Simulation summary

Compound & Space group & System & Functional & Remark & Result \\
\hline
CoB & Pnma, no. 62 & absolute temperature 600 K & r²SCAN & - & phonon thermal conductivity 15 W/mK; phonon thermal conductivity of the isotopically pure crystal 15 W/mK; lattice thermal conductivity κL for 100 nm grains 11 W/mK; phonon thermal diffusivity Dph 3.0 mm²/s; isochoric heat capacity per unit volume 4.98 MJ/(m³ K); mode-heat-capacity-weighted average anharmonic linewidth as a percentage of frequency 1.9 \\
Zn2GeSe4 & I-42m & at 300 K & r²SCAN & - & lattice thermal conductivity (κl) along [100] 5.6 W/mK; lattice thermal conductivity along the b axis 5.6 W/mK; lattice thermal conductivity along the c axis 9.2 W/mK \\
Sn3F8 & P2_1/c, no. 14 & - & r²SCAN+rVV10 & - & ω_max 605 cm-1; highest Γ-point LO phonon wavenumber 605 cm-1; phonon band center 240 cm-1; Debye temp. (from avg. phonon frequency) 460 K; largest phonon band gap 57 cm-1; vibrational energy at 0 K 44.6 meV atom⁻¹ \\
Na2Cu2ZrS4 & C2/m, no. 12 & - & r²SCAN & without LO-TO splitting & highest optical phonon frequency at Γ 334 cm-1 \\